Calculations on the reaction O-Si(OEt)3* + H2O + H2O → O-Si(OH)(OEt)2* + EtOH + H2O (co-reactant's ligand exchange; following O-H* + Si(OEt)4 → O-Si(OEt)3* + EtOH; the grafted Si is bonded to one O of the surface) on α-cristobalite SiO2(101) with 4.9 Q3 silanols (single Si-OH) per nm² (surface supercell of 1.63 nm²) with HSE06-D3(BJ)//r2SCAN+rVV10 (remark: r2SCAN+rVV10 missed its lab check on barriers; a lower path may exist) yield an activation energy from the adsorbed state of 1.62 eV, an apparent barrier referenced to separated reactants of 0.43 eV, a backward barrier from the adsorbed products of 0.78 eV and an energetic span of the reaction path, desorption included (largest rise from any state to a later one) of 1.62 eV.
Calculations on the etch step (*N)2(*NH)Si(OH) + HCl(g) → (*N)2(*NH)SiCl + H2O(g) (HCl replacing OH) on β-Si3N4(0001) with 6.0 NH2 and 6.0 NH per nm² (1.50 nm² cell) with r2SCAN+rVV10 (remark: this method missed its lab check on barriers; a higher saddle may lie on the way; a proton is already shared or passed in the adsorbed state) yield an activation energy from the adsorbed state of 2.44 eV.
Calculations on the etch step (*Ge)GeCl3 + HF(g) → *GeH + GeCl3F(g) (HF breaking the last Ge-Ge back bond) on H-Ge(111) surface with each top Ge atom singly terminated (in-plane cell area of 1.25 nm²) with HSE06-D3(BJ)//r2SCAN+rVV10 with a ωB97M-V cluster correction (remark: r2SCAN+rVV10 missed its lab check on barriers) yield an activation energy from the adsorbed state of 2.55 eV, a ΔE‡ measured from the separated reactants of 2.33 eV and a backward barrier from the surface-bound products of 2.04 eV.
With HSE06-D3(BJ)//r2SCAN+rVV10 with a CCSD(T) cluster correction, we obtain for the reaction Si-H* + SiH3Me → Si-SiH2Me* + H2 (ligand exchange on a hydrogen-ended surface) on Si(100)-(2×1) with a monolayer of hydrogen (one H on every dimerized Si) (simulation cell of area 1.18 nm²) (remark: not checked against measurements; a lower path may exist) an activation energy from the adsorbed state of 2.77 eV, an E(TS) − E(separated reactants) of 2.46 eV and an overall barrier for reaction and desorption, taken as the largest uphill energy difference from any earlier to any later state of 2.77 eV.
With rev-vdW-DF2//r2SCAN+rVV10, we obtain for the etch step (*Ge)(*Si)GeF2 + HF(g) → (*Si)GeF3 + *GeH (HF breaking the Ge-Ge back bond; once the site has reacted with 1 HF) on hydrogen-passivated Si0.5Ge0.5(100)-2×1 surface with a single H bonded to every dimer atom (at the Ge (initially F 1.75/1.77 Å, Si 2.39 Å, Ge 2.43 Å) where the 2.43 Å bond breaks, 1.22 nm² cell area) (remark: r2SCAN+rVV10 missed its lab check on barriers; one random arrangement of the alloy) an activation energy from the adsorbed state of 1.88 eV, a ΔE‡ measured from the separated reactants of 1.45 eV and a backward barrier of 1.38 eV.
Calculations on the ligand transfer F* + Ga(NMe2)3 → NMe2* + GaF(NMe2)2, which hands NMe2 to a top Al atom (originally bonded to 3 O and 3 F) on fluorinated (0001)-oriented alpha-phase Al2O3, fluorine areal density 15.3×10¹⁴ cm⁻² (cell area 1.37 nm²) with RPBE//r2SCAN+rVV10 (remark: r2SCAN+rVV10 missed its lab check on barriers; a surface atom is also pulled from its site; no saddle was found; the product has a lower form) yield an activation energy from the adsorbed state of 1.35 eV and an effective barrier including desorption, defined as the largest rise from any state to a later state of 1.85 eV.